Calculated properties

We ran ωB97M-V//ωB97X-D3(BJ) on gaseous BCl2(AsH3) (name: (arsine)dichloroboron) and found that its B 2s contribution to the orbital occupied by the extra electron at the optimized anion geometry is 36 %, its B 2p contribution to the orbital occupied by the extra electron at the optimized anion geometry is 22 %, its Cl 3p contribution to the orbital occupied by the extra electron at the optimized anion geometry is 17 %, its H 1s contribution to the orbital occupied by the extra electron at the optimized anion geometry is 11 %, its excess-electron MO fraction outside the free atoms' occupied AO shells (optimized anion) is 8 % and its RMS orbital radius of the additional electron in the relaxed negative ion is 2.2 Å.
When gaseous BCl2 (name: boron dichloride) is calculated with ωB97M-V//ωB97X-D3(BJ), the B 2s contribution to the orbital occupied by the extra electron at the optimized anion geometry is 43 %, the B 2p contribution to the orbital occupied by the extra electron at the optimized anion geometry is 28 %, the Cl 3p contribution to the orbital occupied by the extra electron at the optimized anion geometry is 20 %, the excess-electron MO fraction outside the free atoms' occupied AO shells (optimized anion) is 8 % and the RMS orbital radius of the additional electron in the relaxed negative ion is 1.8 Å.
We ran ωB97M-V//ωB97X-D3(BJ) on gaseous BBr2 (name: boron dibromide) and found that its B 2s contribution to the orbital occupied by the extra electron at the optimized anion geometry is 41 %, its Br 4p contribution to the orbital occupied by the extra electron at the optimized anion geometry is 27 %, its B 2p contribution to the orbital occupied by the extra electron at the optimized anion geometry is 26 %, its excess-electron MO fraction outside the free atoms' occupied AO shells (optimized anion) is 6 % and its RMS orbital radius of the additional electron in the relaxed negative ion is 1.9 Å.